At the r2SCAN level, Ba₂Rh₂Si₃Ge₃ (space group #5) shows an average volume per atom of 20.3 Å^3/atom.